melt-quenched amorphous InGaZnO₄ (quench rate 3 K/ps), Ga atom (bonded to 5 O; 2.67 Å from the defect) at an O vacancy (charge 0; the missing O was bonded to 1 In, 1 Ga and 2 Zn; nearest metals Zn at 1.4 Å, Zn at 1.7 Å, In at 2.3 Å, Ga at 2.7 Å and Ga at 3.1 Å) by r²SCAN (remark: not checked against measurements; a learned potential made the glass; includes a lasting rearrangement of the glass; with the core hole its sign may differ) -> initial-state Ga 1s binding-energy shift (relative to its element's mean in the defect-free film) 0.58 eV, initial-state Ga 1s binding-energy shift (relative to the same atom without the defect) 0.35 eV